First-principles data

## clean Ru(0001), reaction MeSH → CH3S* + H* (MeSH = methanethiol), slab cell with a surface area of 1.01 nm²
r2SCAN+rVV10 results
S-H distance at the transition state (a bond that the reaction breaks): 1.43 Å
lower bound on the transition state's imaginary frequency: 128 cm-1

## oxygen vacancy (V_O) in amorphous InGaZnO4 quenched at 270 K/ps, averaged over sites, E_F = CBM, ½O2 reference
DD-PBE0 results
remark: a learned potential made the glass; not checked against measurements
formation energy (charge +2): 4.17 eV

## Mo(CO)6* → Mo(CO)5* + CO* on Mo(321)
optB88-vdW//rev-vdW-DF2 results
remark: this method puts whole depositions too far uphill
reaction energy (each species adsorbed separately): -0.99 eV

## YAl3N4 (Cm), substitutional Ni impurity at the Al site, ordered compound, not a random alloy, Wyckoff site 2a, 4 × N at d_avg = 1.96 Å
DFT (r2SCAN) results
distance from the Ni atom to its nearest neighbour, N (charge +3): 1.69 Å
displacement of the Ni atom from the lattice site (charge +3): 0.50 Å
distance from the Ni atom to its nearest neighbour, N (charge 0): 1.93 Å
displacement of the Ni atom from the lattice site (charge 0): 0.02 Å
distance from the Ni atom to its nearest neighbour, N (charge -1): 2.02 Å
displacement of the Ni atom from the lattice site (charge -1): 0.30 Å

## dissociation of adsorbed Hf(N(CH3)2)2 into adsorbed Hf(N(CH3)2) and N(CH3)2 on Hf/N-terminated HfN(100)
RPBE//rev-vdW-DF2 results
remark: the program warned about an electronic state
activation barrier from the adsorbed reactant: 1.49 eV

## SiO2(101) (α-cristobalite, OSiMe3: 2.4 nm⁻², OH: 2.4 nm⁻²), F atom (in F3Si; bonded to Si; one of 3 alike) of reacted SiF4 (split into CH3F3Si (with CH3 from the slab, with no bond to the surface) and F (on Si)), at a coverage of 0.61/nm²
HSE06 ΔSCF on r2SCAN+rVV10 geometries results
remark: not checked against measurements; one of several forms of this termination; other products may be lower
core-level F 1s binding-energy shift (relative to F bonded to Si in gaseous SiF4): -2.32 eV

## H⁺ fragment ion production via e⁻ + SiH3Br → SiH2Br + H⁺ + 2e⁻ in the gas phase
PBE0-D3(BJ)//ωB97X-D3(BJ) results
remark: not checked against measurements
thermochemical threshold energy at 0 K: 17.29 eV

## reaction CH2CHCHCHCHCHCC* + O* → CHCHCHCHCHCHCC* + OH* on the Cu(111) surface
r2SCAN+rVV10//rev-vdW-DF2 results
remark: not checked against measurements
reaction energy (each species adsorbed separately): -0.26 eV

## clean W(110), ZrCl4 adsorbed on a full inhibitor layer of butanethiol (bound by BuSH → C4H9* + S* + ½ H2; 2.7 per nm²), less one molecule per cell,, slab cell with a surface area of 1.48 nm²
r2SCAN+rVV10 results
shortest distance from the molecule's Cl to the surface's W: 2.53 Å
shortest distance from the molecule's Zr to the surface's W: 2.97 Å
height of the precursor's Zr above the undisturbed layer's top heavy atom: -1.8 Å
net Bader charge of the adsorbed molecule: -0.65 e

## gaseous SO(OH)2, name: sulfurous acid
B2GP-PLYP-D3(BJ)//ωB97X-D3(BJ) results
remark: not checked against measurements
adiabatic electron affinity (the anion is in loosely held pieces): 2.03 eV
anion vertical detachment energy (the anion is in loosely held pieces): 2.09 eV

## monoclinic (P21/c) HfO2 with Al on 3.12% of the cation sites, Gd on 3.12% of the cation sites and compensating vacancies on 1.56% of the O sites, stress-free, one quasi-random Hf30AlGdO63 cell
DFT (PBEsol) results
mean static permittivity (at fixed strain): 18.6
lowest principal static permittivity (at fixed strain): 15.8
middle principal static permittivity (at fixed strain): 19.8
highest principal static permittivity (at fixed strain): 20.3

## SiCl3N(C(CH3)(NCH3))(CH3)* → SiCl2N(C(CH3)(NCH3))(CH3)* + Cl* on the Ni-terminated δ-Ni2Si(100) surface (b < a < c)
optB88-vdW//rev-vdW-DF2 results
remark: not checked against measurements; a lower, chelated state may have been missed
reaction energy (each species adsorbed separately): -1.31 eV

## hydrogenated amorphous silicon carbide (SiC:H) with 42% H (modelled as Si40C44H60), reaction Si-C + H2 → Si-H + H-C of one molecule with one Si-C bond, at one 1.94 Å bond picked for a low transition state, with the attacked Si bonded to 3 C and 1 Si, and the leaving C to 1 H and 3 Si at angles of 105°, 111° and 112° to the bond
rev-vdW-DF2 on r2SCAN+rVV10 geometries results
remark: barely checked against measurements; the glass is a bond-switching model; other bonds change too; probably about 0.2 eV too low, to judge by coupled cluster on molecules
transition-state energy (relative to the free gas and the empty glass): 2.10 eV
activation barrier (from the molecule's lowest state beside the bond): 1.30 eV

## the reaction NbBr4* → NbBr3* + Br* on Si-terminated NbSi2(10-12)
rev-vdW-DF2 results
remark: this method missed its lab check
activation barrier from the adsorbed reactant: 0.13 eV

## amorphous In-Ga-Zn oxide (In:Ga:Zn = 1:1:2), In atom (bonded to 6 O; 3.99 Å from the defect) at interstitial H (charge -1; as H on metal; nearest metals Ga at 1.6 Å, Zn at 1.9 Å, Zn at 2.3 Å, In at 3.0 Å and Zn at 3.2 Å)
HSE06 on r2SCAN geometries results
remark: such values missed their lab check, which had only other elements; a learned potential made the glass; usually not the lowest form at this charge; includes a lasting rearrangement of the glass; the sign means little, as η is near 1
quadrupole coupling C_Q of ¹¹⁵In: 235 MHz

## a 2-atom Ru cluster on bare RuAl(110), lowest flat-lying form
DFT (PBEsol) results
shortest Ru-Ru distance within the cluster: 2.50 Å
shortest distance to a surface Al atom: 2.37 Å
net Bader charge on the cluster: -0.79 e
net Hirshfeld spin moment on the cluster: 0.0 μB
adhesion energy against the free cluster frozen in this shape (positive if bound): 9.12 eV